Calculated properties

HSE06 hybrid DFT predicts that the B–Mn complex (B_Si–Mn_i) in c-silicon (charge +1, spin 5/2, about C3v symmetry, nucleus: Si with 1 B at 2.18 Å, 3 Si at 2.37 to 2.48 Å and 1 Mn at 2.60 Å, 2.6 Å from the atom with the most spin, mean of 3 alike) has a net spin within the atom's Voronoi cell of 0.043 electrons, a s-orbital spin population in the atom's PAW sphere of 0.001 electrons, a p-orbital spin population in the atom's PAW sphere of 0.012 electrons and a d-orbital spin population in the atom's PAW sphere of 0.002 electrons.